{"formula": "Ni2GeO6", "sg": "C2/m, #12", "xc": "ωB97X", "theoretical smallest direct gap [eV]": 7.717}
{"formula": "CsIrTe2", "sg": "R-3m, #166", "case": "uniaxial [0001] strain of +2.25%, laterally clamped", "xc": "DFT-r2SCAN", "theoretical smallest direct gap [eV]": 1.248}